DFT results

tetragonal AlPd3 [I4/mcm], (1 0 1) face, slab thickness = 8.9 Å / HISS (remark: doubtful: it includes the strain energy of another functional's geometry) / surface formation energy 1.43 J/m^2
rhombohedral CoFe4Mn2 [R3m] / PET-OMat-S (machine-learned potential) / second-order elastic constant C44 71.51 GPa / ν (Hill average) 0.065 / aggregate compressional wave velocity VP 4.382 km/s / vt (polycrystal) 2.989 km/s / Debye characteristic temperature from elastic data 437.6 K
trigonal AlIn2N6Sc3 [P-3m1], neutral aluminum-on-indium antisite defect (AlIn), vs. pure elements, 36 atoms/cell / DFT (PBEsol) / defect formation energy -2.58 eV
Nb2Ru6B [Fm-3m] / r2SCAN meta-GGA / DOS near EF (about ±0.2 eV) 0.607 states/eV per atom
monoclinic C9Ge5Si2 [Pm], neutral carbon vacancy (VC) (site 8 of 9), vs. pure elements, 32 atoms/cell / DFT-LDA (remark: doubtful: it includes the strain energy of another functional's geometry) / defect formation energy 0.12 eV
rhombohedral Br2Sr2Te [R-3m], isolated sheet, 3 layers thick / SevenNet-l3i5+D3(BJ) (machine-learned potential) / cleavage energy Ecl 0.19 J/m^2
tetragonal Al3Co4Hf [P4/mmm], neutral aluminum vacancy (VAl) (site 3 of 3), vs. pure elements, 32 atoms/cell / r2SCAN meta-GGA (remark: doubtful) / defect formation energy 3.94 eV
monoclinic MgS3Se3Zn5 [Cm], neutral sulfur vacancy (VS) (next to 4 Zn), vs. pure elements, 36 atoms/cell / DFT-LDA (remark: doubtful: it includes the strain energy of another functional's geometry) / defect formation energy 4.31 eV